Relaxed structures from a DFT study of interstitial Zn near the interface of amorphous HfO2 on amorphous InGaZn4O7

They can include metastable forms and reference structures, such as a clean host or a free molecule. Learned potentials proposed many of the starting structures, and made any amorphous part.

A periodic cell (Ga22Hf80In22O314Zn89, charge +2), relaxed in HSE06:
527
Lattice="11 11 0 -11 11 0 0 0 26.5684" pbc="T T T"
O -6.616 8.645 0.171
O 4.32 8.554 0.169
O -0.037 7.085 0.553
O -0.059 18.082 0.573
O 2.919 6.438 0.659
O 2.936 17.506 0.67
In 1.454 2.471 0.848
O -4.214 8.952 0.891
O -1.283 9.466 0.87
In 1.44 13.494 0.868
O -1.303 20.446 0.919
O 6.695 8.866 1.006
Zn 0.16 10.765 1.019
Zn 0.133 21.763 1.025
Zn -3.644 7.094 1.105
Zn -3.673 18.033 1.141
O -4.85 5.568 1.34
O -4.858 16.495 1.32
Zn -5.091 12.773 1.416
O 1.256 4.432 1.47
Zn 2.812 8.316 1.483
Zn -8.16 8.39 1.463
O 1.825 9.919 1.534
O -9.16 9.982 1.509
O 5.12 10.937 1.541
O -5.84 10.966 1.506
Zn 5.873 12.719 1.5
O 1.325 15.462 1.481
In -3.006 10.485 1.564
In 7.953 10.385 1.653
O -0.162 1.551 2.013
Zn 4.405 5.992 1.984
O -0.148 12.555 2.008
Zn 4.399 17.041 1.982
Zn -0.818 7.905 2.182
Zn 3.276 11.028 2.189
Zn -7.68 11.064 2.166
Zn -0.824 18.874 2.216
O -3.185 12.4 2.295
O 7.801 12.372 2.258
Zn -5.466 9.133 2.468
O 2.607 12.839 2.491
O -8.395 12.855 2.477
O 5.311 14.252 2.456
Zn 5.482 9.096 2.581
O -5.614 14.19 2.588
O -2.151 4.073 2.674
Zn -4.13 4.342 2.695
O -2.115 15.093 2.694
Zn -4.099 15.329 2.709
Ga -1.726 2.315 2.764
O -2.559 7.213 2.774
Ga -1.704 13.334 2.766
O -2.571 18.209 2.806
O -6.783 7.818 2.889
O 4.177 7.755 2.906
Zn 1.463 5.133 3.214
Zn 1.475 16.168 3.226
O 3.44 5.375 3.625
O -3.959 9.926 3.561
O 7.026 9.914 3.619
O 3.457 16.418 3.629
Zn 0.967 1.825 3.714
O 0.11 6.473 3.664
Zn 0.975 12.833 3.728
In -7.273 14.182 3.74
In 3.722 14.208 3.72
O 0.113 17.491 3.678
O -0.751 9.141 3.923
O -0.756 20.147 3.945
O 3.981 10.538 4.032
O -7.029 10.592 4.022
In -1.965 5.663 4.107
In -1.965 16.668 4.136
O 1.712 3.498 4.449
Zn -2.795 8.629 4.394
Zn -5.219 11.208 4.384
Zn 5.767 11.204 4.417
O 1.726 14.52 4.442
O -1.062 1.857 4.5
Zn 8.218 8.637 4.453
O -1.031 12.859 4.498
O -3.932 4.861 4.601
Ga 3.587 6.999 4.637
O 2.168 8.324 4.616
O -3.92 15.864 4.622
Ga 3.62 18.054 4.604
O 2.179 19.345 4.604
Zn -0.858 10.916 4.721
Zn 10.139 10.923 4.738
Ga 0.384 7.92 4.781
Ga 0.397 18.935 4.795
O -5.984 13.068 5.044
O 5.033 13.079 5
O -9.742 11.295 5.11
O 1.273 11.285 5.101
Ga -8.273 10.029 5.176
Ga 2.72 10.002 5.186
Zn -4.64 14.357 5.5
Zn 6.375 14.361 5.517
O -2.723 7.162 5.656
O -5.955 7.382 5.712
O 5.035 7.378 5.71
O -2.732 18.164 5.691
Zn 1.047 4.665 5.916
O -0.959 4.941 5.851
Zn 1.047 15.672 5.922
O -0.955 15.942 5.867
Zn -1.43 3.046 6.099
Zn -4.477 6.141 6.065
O -2.088 10.419 6.122
O 8.897 10.415 6.13
Zn -1.427 14.043 6.098
Zn -4.488 17.137 6.078
O 2.387 6.073 6.271
O 2.369 17.083 6.285
O -4.983 10.852 6.38
O 6.004 10.855 6.401
O 0.078 7.911 6.587
Ga 1.196 12.334 6.65
O 0.072 18.924 6.594
Ga 1.184 1.343 6.66
Zn -5.63 8.988 6.74
O -3.227 13.421 6.736
O 7.77 13.419 6.745
Zn 5.349 8.975 6.76
Zn -6.329 12.304 6.771
Zn 4.677 12.329 6.755
O 0.456 2.983 6.947
O -7.701 9.503 6.886
O 3.287 9.487 6.901
Ga -3.308 11.513 6.932
O 0.467 13.974 6.93
O -5.634 15.521 6.901
O 5.368 15.514 6.892
Ga 7.683 11.509 6.953
In -1.533 6.549 7.313
In -1.54 17.55 7.328
Zn -0.813 9.557 7.361
O -8.148 12.129 7.407
O 2.868 12.126 7.395
Zn -0.82 20.564 7.371
Zn 3.714 5.302 7.507
Zn 3.713 16.304 7.481
Zn 1.999 7.661 7.556
Zn 1.982 18.65 7.563
O 0.126 0.286 7.74
O 0.149 11.268 7.724
O -3.353 5.518 7.988
O -3.356 16.521 8.012
O -4.639 8.346 8.347
O 6.339 8.347 8.366
In -4.411 14.668 8.425
In 6.588 14.669 8.43
Ga -8.329 10.455 8.468
Ga 2.667 10.46 8.479
O -5.758 13.037 8.502
O 5.255 13.032 8.496
Zn 0.649 3.889 8.737
O -0.333 5.562 8.746
O -1.607 8.383 8.747
O -3.29 11.273 8.743
Zn 0.652 14.887 8.719
O -0.303 16.579 8.732
O 7.713 11.267 8.762
O -1.615 19.396 8.759
O 2.615 4.158 8.914
O 3.498 6.896 8.864
O 1.483 9.075 8.868
O 2.619 15.151 8.891
O 3.502 17.898 8.86
O 1.476 20.08 8.858
Zn -7.671 13.365 9.213
Zn 3.333 13.361 9.197
Zn -6.35 8.359 9.434
Ga 0.262 11.925 9.447
Ga 0.276 0.92 9.467
Zn 4.629 8.364 9.476
In -4.239 6.467 9.594
O -6.779 10.256 9.573
O 4.205 10.264 9.601
Zn -5.227 11.535 9.574
Zn 5.757 11.54 9.606
In -4.263 17.471 9.61
In 7.695 9.347 9.807
In -3.284 9.358 9.784
O -8.923 11.77 9.839
O 2.063 11.788 9.826
O -0.296 13.594 9.819
O -0.251 2.59 9.872
O -5.646 15.914 10.043
O 5.369 15.913 10.018
In -0.073 8.93 10.273
In -0.084 19.939 10.27
O -0.871 10.869 10.372
O 10.153 10.882 10.425
Zn -2.734 12.378 10.421
Zn 8.271 12.373 10.43
O -3.634 14.139 10.402
O 7.383 14.139 10.41
In 3.322 16.505 10.439
In 3.315 5.514 10.464
Ga -0.73 5.919 10.475
Ga -0.721 16.928 10.455
O -4.916 7.995 10.838
O -2.575 6.123 10.894
O 6.072 8.007 10.863
O -2.567 17.138 10.872
O 4.078 13.123 11.033
O 0.509 7.128 11.088
O -4.085 11.002 11.078
O 6.927 11.003 11.097
O -6.938 13.12 11.055
O 0.504 18.144 11.084
Zn -5.429 14.366 11.364
Zn 5.583 14.369 11.353
O -2.074 8.882 11.478
In -7.609 11.006 11.5
In 3.341 11.024 11.528
O -2.07 19.882 11.496
Zn -2.574 15.286 11.621
Zn -2.576 4.279 11.656
O -0.575 4.56 11.741
O -0.577 15.579 11.715
Zn -0.211 2.627 11.826
Zn -0.21 13.658 11.775
O -9.339 9.818 11.912
O 1.613 9.855 11.94
O 2.313 4.603 12.105
O 3.712 6.949 12.052
Zn 2.069 8.007 12.137
O 2.294 15.651 12.07
O 3.728 17.916 12.076
Zn 2.071 18.953 12.113
Zn -1.575 10.644 12.209
Zn 9.377 10.632 12.245
O -1.905 12.632 12.272
O 9.088 12.63 12.301
Zn 2.771 13.728 12.401
Zn -2.736 7.416 12.53
Ga -5.82 7.98 12.514
Zn -8.236 13.663 12.459
Zn -2.694 18.385 12.533
Ga 5.169 7.985 12.567
O -6.28 9.752 12.559
O 4.724 9.78 12.576
Zn -4.644 10.825 12.92
Zn 6.38 10.818 12.94
Zn 0.615 5.496 13.032
O 1.049 12.894 12.99
O 1.004 1.794 13.108
O 5.152 15.053 13.142
Zn 0.522 16.539 13.071
O -5.85 15.041 13.171
O -4.5 7.07 13.444
O 6.548 7.066 13.423
O -7.239 11.965 13.45
O 3.748 12.004 13.449
Zn -9.935 10.807 13.543
O -2.82 4.14 13.6
Zn 3.499 5.125 13.641
O -2.814 15.144 13.551
Zn 3.493 16.19 13.588
Zn 1.054 10.935 13.684
O 1.403 7.178 13.757
O -4.446 12.649 13.77
O 6.55 12.655 13.771
Ga -2.724 13.316 13.828
O 1.389 18.238 13.774
O -1.466 6.734 13.862
O -0.788 10.034 13.851
Ga 8.273 13.298 13.862
O -1.421 17.687 13.867
O -0.784 21.043 13.893
Zn -4.55 5.111 14.031
Zn -4.504 16.117 13.988
Zn -0.236 8.185 14.264
O -3.853 9.64 14.271
O 7.186 9.647 14.3
O 2.96 3.2 14.437
O 2.994 14.284 14.409
Zn -0.286 19.176 14.355
O -0.051 4.327 14.626
Zn -6.937 10.348 14.65
Zn 4.104 10.328 14.589
O -0.044 15.333 14.643
O 4.544 8.269 14.71
Hf -6.162 13.282 14.689
Hf 4.828 13.287 14.669
O -6.526 8.345 14.773
O 2.219 9.825 14.886
Hf 1.113 2.763 15.029
O -8.9 9.982 15.005
Hf 1.178 13.777 14.993
O -1.712 12.565 15.157
O 9.302 12.572 15.189
Hf -1.733 5.309 15.269
Hf -2.276 10.416 15.324
O 3.131 5.843 15.42
Hf 2.602 7.8 15.384
Hf 8.758 10.388 15.393
Hf -1.703 16.302 15.358
O 3.121 16.874 15.415
Hf 2.568 18.814 15.407
Hf -4.501 7.917 15.518
Hf 6.534 7.888 15.507
O -3.714 5.958 15.623
O 0.984 11.952 15.616
O -3.708 16.945 15.613
O 4.787 11.741 16.024
O -6.218 11.752 16.038
O -5.858 14.83 16.012
O 5.189 14.85 15.986
O 0.67 8.089 16.104
O -2.546 8.449 16.091
O -2.491 19.387 16.09
O 0.802 1.256 16.233
O -2.78 14.804 16.228
O 0.644 19.04 16.164
O -2.729 3.828 16.319
O -0.752 10.126 16.575
O -3.464 11.501 16.554
O 7.531 11.541 16.556
O -0.761 21.073 16.672
O 1.831 3.55 16.795
Hf 1.339 10.354 16.846
O 1.884 14.393 16.816
O -1.087 6.156 17.009
O -5.619 6.573 17.031
O 5.372 6.575 17.002
O -5.128 9.121 17.024
O 5.904 9.121 17.007
Hf -9.692 10.334 16.967
Hf 3.458 4.746 17.117
Hf 3.438 15.718 17.076
O -1.154 17.075 17.133
O -8.104 8.797 17.204
O 2.931 8.803 17.173
Hf -2.248 13.102 17.204
Hf 8.74 13.087 17.26
Hf -4.365 4.769 17.394
Hf -0.905 8.215 17.353
Hf -4.371 15.734 17.37
Hf -0.898 19.074 17.474
Hf -5.144 11.089 17.684
Hf 5.845 11.071 17.655
O -0.733 14.549 18.025
O 1.969 11.758 18.08
Hf -6.531 7.943 18.204
Hf 4.492 7.941 18.181
O -8.829 11.622 18.227
Hf 1.071 2.223 18.3
O -0.855 12.078 18.316
O -3.738 13.858 18.312
O 3 17.238 18.328
O -0.852 1.101 18.372
O -0.83 3.599 18.354
O 3.022 6.287 18.355
Hf 0.907 13.348 18.512
O 7.347 13.934 18.466
O 4.893 15.229 18.46
O -6.068 15.282 18.488
O 0.323 9.471 18.611
O -3.232 5.863 18.684
O -3.304 16.821 18.728
O 0.324 20.435 18.692
O -2.2 8.65 18.92
O -2.255 19.685 18.909
Hf -1.25 5.511 18.985
O -6.254 9.883 18.991
O 4.739 9.885 18.966
O -3.506 11.259 19.017
O 7.513 11.293 18.996
O 2.382 3.803 19.164
O 0.335 6.923 19.227
O -5.873 12.492 19.218
O 5.12 12.477 19.221
O 2.276 14.815 19.25
Hf -1.449 16.104 19.19
O 0.327 17.907 19.371
Hf -1.631 10.623 19.563
Hf 9.364 10.584 19.596
O -5.344 7.427 19.843
O 5.642 7.454 19.851
Hf 1.914 5.655 20.086
Hf -6.788 14.226 20.064
Hf 4.117 14.227 20.058
Hf 1.851 16.691 20.107
Zn -0.905 2.957 20.295
Hf -3.329 7.724 20.316
Hf 7.675 7.716 20.323
Hf 1.042 8.754 20.341
Hf 7.075 12.945 20.286
Hf -3.792 12.973 20.304
O 0.749 1.976 20.353
O -2.337 14.618 20.352
Hf 1.066 19.768 20.428
O 2.392 10.269 20.541
O 0.623 12.998 20.521
O -0.041 4.789 20.573
O -8.597 10.306 20.635
Hf 4.351 10.929 20.573
Hf -6.641 10.979 20.575
O 2.778 18.595 20.612
O 2.722 7.567 20.665
O -0.059 15.678 20.728
O -1.993 6.385 20.835
O -2.021 12.105 20.853
O 8.974 12.209 20.852
O -2.017 17.396 20.919
O -0.132 10.32 21.05
O 3.316 12.629 21.148
O -5.079 14.411 21.1
O 5.815 14.4 21.072
O -0.14 21.358 21.074
O 3.599 4.998 21.155
O -7.637 12.682 21.176
O 3.577 15.995 21.161
O -2.654 3.491 21.337
O -2.65 9.5 21.29
O 8.387 9.511 21.272
O 6.174 11.429 21.409
O -4.83 11.51 21.437
Hf -1.007 13.716 21.58
Hf -6.317 7.42 21.677
Hf 4.708 7.418 21.689
Hf -9.451 11.784 21.737
Hf 1.563 11.67 21.793
O -6.277 9.453 21.917
O -0.082 7.918 22.023
O 4.703 9.447 21.959
O -0.089 18.953 22.093
O -4.288 7.957 22.177
O 6.724 8.003 22.185
Hf -0.779 5.695 22.347
O 1.39 5.866 22.291
O 1.42 16.948 22.303
Hf -0.756 16.859 22.435
O 5.749 5.886 22.646
O -5.345 5.868 22.685
Hf -4.391 10.04 22.737
O -3.101 13.546 22.654
Hf -1.872 2.031 22.752
Hf 6.641 10.048 22.809
Hf 6.685 15.16 22.783
Hf -1.108 9.822 22.863
O -0.112 12.176 22.944
Hf -1.045 20.801 22.922
O 1.836 3.305 23.015
O -9.471 9.669 23.009
O 1.557 9.691 22.973
Hf -4.418 15.069 22.952
O -0.089 0.997 23.075
Hf 3.071 4.748 23.14
O 7.166 13.212 23.123
O 1.881 14.332 23.128
O -0.718 3.749 23.172
O -0.645 14.921 23.196
Hf 3.119 15.762 23.167
O -2.701 5.556 23.304
O 3.517 7.14 23.325
Hf 1.479 7.645 23.415
O 8.381 11.04 23.417
O -2.695 16.499 23.418
O 3.541 18.257 23.357
O -2.687 10.906 23.535
Hf 1.507 18.67 23.503
O -6.329 14.485 23.625
O 2.413 11.95 23.727
O -8.618 11.994 23.73
O 4.689 14.494 23.679
O -2.208 8.323 23.844
O -2.257 19.372 23.877
Hf -3.892 7.077 24.128
Hf -3.911 18.05 24.126
O -5.244 11.579 24.218
O 5.716 11.422 24.316
Hf 0.68 2.507 24.446
O -0.053 6.671 24.47
O 5.974 8.796 24.532
O -4.956 8.884 24.506
Hf 0.592 13.468 24.484
O -0.077 17.707 24.497
Hf -3.219 12.504 24.659
O -0.211 9.638 24.752
Hf -6.915 12.863 24.815
Hf 4.013 12.86 24.775
O -0.219 20.625 24.821
O -1.729 2.103 24.872
O 2.458 5.619 24.888
O -3.786 14.579 24.946
Zn -1.82 15.123 24.878
O 2.464 16.698 24.886
O -3.693 3.875 25.034
Zn -1.798 4.211 25.012
Hf 1.84 10.397 24.959
Hf -9.183 10.45 24.952
Hf 7.275 12.683 25.092
O -1.431 13.104 25.087
O 5.564 6.076 25.25
O 2.164 8.385 25.206
O -5.426 6.198 25.287
O 2.164 19.445 25.275
Hf 3.877 7.125 25.467
Hf -7.113 7.214 25.496
O 2.437 2.865 25.622
Hf -1.143 8.063 25.644
O 0.002 4.022 25.742
O -7.341 11.014 25.712
O 2.546 13.827 25.716
Hf -1.186 19.071 25.701
O 3.633 11.003 25.76
O 0.065 15.054 25.756
O -2.784 6.924 25.907
O -2.83 17.939 25.929
O 0.772 0.898 26.01
O 0.837 11.867 26.013
Hf 5.492 10.081 26.123
Hf -5.441 10.187 26.064
O 5.537 13.401 26.173
Zn -5.088 15.367 26.248
O -3.696 11.369 26.303
O -5.845 13.553 26.337
Zn 5.973 15.503 26.261
Hf 1.098 5.609 26.422
O 7.298 11.141 26.365
Hf 1.109 16.635 26.428
